Calculated properties

Crystal; Space group; Case; Theory; Remark; Result
orthorhombic ZrSnS3Se; No. 31; -; LDA; doubtful: the gap is so narrow that the bands may be crossed or inverted; calculated smallest direct gap 0.536 eV
tetragonal Ti2CoZn(110); No. 123; film 4.2 angstroms in thickness; PBEsol; -; density of states within about 0.2 eV of the Fermi level 1.395 states/eV per atom
tetragonal Rh3Cu4; No. 139; point defect Ag_Rh (next to 8 Cu and 4 Rh), 6.67% Ag substitution; r2SCAN+SOC; -; density of states within about 0.4 eV of the Fermi level 0.861 states/eV per atom
rhombohedral Sc4PdNi2Cu; No. 166; point defect V_Pd^{×}, 32-atom supercell; AM05; -; density of states within about 0.4 eV of the Fermi level 0.782 states/eV per atom
trigonal ordered GaTe0.5S0.5; No. 164; -; rev-vdW-DF2; -; hole mass (harmonic mean over directions) 0.262 m_e
monoclinic WAl5; No. 15; point defect Mo_W, 1 out of 6; r2SCAN; -; density of states within about 0.4 eV of the Fermi level 0.251 states/eV per atom
Zn3S2Te; P3m1; -; HISS; -; calculated smallest direct gap 1.570 eV
Rb2VF2Cl4; C2/m; O substituting for Cl (site 1 of 2), 1 in 16; r2SCAN; -; substitution energy -0.36 eV
K4OBr2; I4/mmm; (100) surface, 7.7 Å film; PBEsol; -; surface energy 0.20 J/m²
tetragonal YRh2Sn(100); No. 139; film 4.5 angstroms in thickness; r2SCAN+SOC; -; density of states within about 0.2 eV of the Fermi level 0.474 states/eV per atom
cubic MnRuCoSn; No. 216; point defect Co_Ru^{×}, 32-atom supercell, elemental reference states; LDA; doubtful: it includes the strain energy of another functional's geometry; formation energy -0.23 eV
SnGe7; R3; -; PBEsol; -; density of states within about 0.4 eV of the Fermi level 0.263 states/eV per atom
tetragonal Sr2Pt4Zn3In; No. 115; point defect Tl_In, 1 out of 4; rMS-RPBEl; doubtful: it includes the strain energy of another functional's geometry; substitution energy 0.81 eV
rhombohedral La2Rh3Hg; No. 166; -; HSE12s; -; density of states within about 0.4 eV of the Fermi level 0.477 states/eV per atom
tetragonal Ta3B2(101); No. 127; film 7.2 angstroms in thickness; HSE12s; -; work function 3.81 eV
orthorhombic MgCrPd6; No. 47; Cr-site vanadium, 1 out of 4; BEEF-vdW; -; "density of states within about 0.4 eV of the Fermi level 0.960 states/eV per atom; spin polarisation near the Fermi level 2.54 %; largest spin moment on one atom 3.172 μB"